Within PBE, Hf₃GeO₈ in C2/m is found to have a mean distance from Hf to its 6 nearest neighbours of 2.100 Å.
The (110) surface of CoGe in Pm-3m (6.1 Å film) was studied in AM05, where its density of states within about 0.2 eV of the Fermi level equals 0.842 states/eV per atom and its largest spin moment on one atom equals 0.000 μB.
A (10-10)-oriented surface of hcp Zn in P6₃/mmc (thickness t = 9.1 Å) was studied in RPBE (remark: doubtful: it includes the strain energy of another functional's geometry), where its surface energy equals 0.40 J/m2. Experimentally, Zn (P63/mmc) has a mean surface energy of 0.83 J/m² (solid-vapor, at the melting point).
Within PBEsol, selenium substituting for nitrogen (SeN) in FeN in I-4m2 (doped with 6.25% selenium and biaxially strained by +2.4% in the (001) plane) is found to have a lattice constant a of 3.032 Å, a lattice constant c of 4.158 Å, a mean distance from the doped site to its 4 nearest neighbours of 2.258 Å and a change in volume per atom of 2.770 %.
Within mBJ, Cd₃Hg₂S₅ in R3m is found to have a calculated widest gap near the Fermi level of 1.511 eV and a calculated gap between filled and empty levels of 1.511 eV.
In substituting for Pb (site 2 of 2) in Pb2SnTiO6 in R3m (1 in 6) was studied in PBEsol (remark: doubtful), where its net spin moment of the cell equals 0.125 μB and its largest spin moment on one atom equals 0.050 μB.
Within SevenNet-0 (machine-learned potential), a (10-10)-oriented surface of alpha-Ta₂C in P-3m1 (thickness t = 13.4 Å) is found to have a surface energy of 3.13 J/m2.
A nanosheet of PtS₂ in P-3m1 (1L) was studied in PBE, where its electron affinity equals 4.54 eV.
HfTiTaNbB₈ in Pmmm was studied in PBEsol, where its volume equals 9.1 Å³/atom.
Within PET-OMat-S (machine-learned potential), In₂Ga₃AlSbAs₅ in Cm is found to have a shear modulus (Hill average) of 28.91 GPa, a Young's modulus (Hill average) of 73.08 GPa, a highest zone-centre vibration of the computed cell of 319.4 cm⁻¹ and an energy of mixing from In2Ga3AlAs6 and In2Ga3AlSb6 in the Cm structure of 25.10 meV/atom.
A neutral lead vacancy (VPb) in cotunnite (PbCl₂) in Pnma (supercell of 24 atoms, under chlorine-rich conditions) was studied in PBEsol, where its formation energy equals 0.54 eV.
Within PBE, a neutral gallium vacancy (VGa) in Be₄ReGa in F-43m (24-site supercell, all Δμ = 0 relative to the elemental phases) (remark: doubtful: it includes the strain energy of another functional's geometry) is found to have a formation energy of 1.67 eV.
Within PBE, HfGeN₂O in Cc is found to have a bulk modulus of 91 GPa.
Y₄In₄AlGaN₁₀ in P2/m was studied in HSEsol (remark: doubtful: it includes the strain energy of another functional's geometry), where its energy of mixing from Y2In2AlN5 and Y2In2GaN5 in the R-3m structure equals 0.041 meV/atom.
Within PET-OMat-S (machine-learned potential), the (100) surface of WNb in Cmmm (9.6 Å film) is found to have a surface energy of 3.06 J/m2.
Within PBEsol, a (11-20)-oriented surface of CSi₃ in R3m (thickness t = 6.6 Å) is found to have a density of states within about 0.2 eV of the Fermi level of 0.333 states/eV per atom.
Cadmium substituting for aluminum (CdAl) (next to 8 Al, 3 Mo and 1 Ti) in TiMoAl₆ in C2/m (1 out of 18) was studied in r2SCAN, where its density of states within about 0.4 eV of the Fermi level equals 0.279 states/eV per atom.
A (111)-oriented surface of γ′-TiNi₃ (thickness t = 8.2 Å) was studied in LDA (remark: doubtful: it includes the strain energy of another functional's geometry), where its surface energy equals 2.60 J/m2.
Within r2SCAN, a (11-20)-oriented surface of wurtzite BP in P6₃mc (thickness t = 7.9 Å) is found to have an electron affinity of 4.54 eV.
Within PBEsol, sulfur substituting for nitrogen (SN) in Hf₂Mo₂CN in Cmmm (1 out of 4) is found to have a density of states within about 0.4 eV of the Fermi level of 0.621 states/eV per atom.
SnCuO2 in P4mm was studied in rVV10, where its lattice constant a equals 3.883 Å, its density equals 5.609 g/cm³ and its mean distance to the nearest neighbour equals 2.051 Å.
Within SevenNet-0 (machine-learned potential), a neutral S vacancy (site 3 of 3) in TaMoS3Te in P3m1 (24-atom cell, from the pure elements) (remark: doubtful: it includes the strain energy of another functional's geometry) is found to have a formation energy of 2.62 eV.
Within MACE-MPA-0+D3(BJ) (machine-learned potential), MgScIn₅HfO₁₂ in C2 is found to have a highest zone-centre vibration of the computed cell of 747.0 cm⁻¹.
Within PBEsol, a (111)-oriented surface of bcc Fe (thickness t = 4.9 Å) is found to have a work function of 4.07 eV. Measurements on it find a work function of 4.3 eV (single crystal, (111) face).
A (10-10)-oriented surface of TaGeC₂ in P6₃mc (thickness t = 11.3 Å) was studied in LDA, where its surface energy equals 1.92 J/m2.
A neutral tellurium vacancy (VTe) (site 2 of 2) in a sheet of Hf₄SeS₃Te₄ (supercell of 36 atoms) was studied in PBEsol (remark: doubtful), where its work function equals 4.68 eV.
TaAsO₅ in P4/nmm was studied in PBE, where its calculated widest gap near the Fermi level equals 3.500 eV and its calculated gap between filled and empty levels equals 3.500 eV.
Li4Ga4Si3Ge in P-43m was studied in PET-OMat-S (machine-learned potential), where its formation energy equals -0.18 eV/atom.
The (11-20) surface of LiInO2 in R-3m (9.5 Å film) was studied in MACE-MPA-0 (machine-learned potential), where its surface energy equals 1.33 J/m2.
The (11-20) surface of GeSiC2 in R3m (6.3 Å film) was studied in PBEsol, where its work function equals 4.76 eV.
A (001)-oriented surface of CuP₂ in P2₁/c (thickness t = 10.5 Å) was studied in PBE, where its surface energy equals 1.13 J/m2.
A neutral hydrogen interstitial (Hᵢ) in α-CaF₂ (supercell of 24 atoms) was studied in HSE06@PBE, where its calculated widest gap near the Fermi level equals 5.049 eV, its calculated gap between filled and empty levels equals 5.049 eV, its net spin moment of the cell equals 1 μB and its largest spin moment on one atom equals 0.258 μB. As measured, undoped CaF2 (Fm-3m) has a band gap of 12.5 eV.